First-principles data

Compound & Case & Functional & Remark & Reverse barrier [eV] \\
\hline
a Si dangling bond (backed by three Si) near the interface of HfO2 on Si(001) & 0.7 Å into the Si from interface 2, the lower (001) face of Si against HfO2, total charge 0, reaction: Si• + H2O → Si-OH + H & r²SCAN & one path at one site in one model; the released atom ends up bonded, not free; an end point may not be fully relaxed; more than one step, with one saddle converged; the path dips below its end; not checked against measurements & 0.73 \\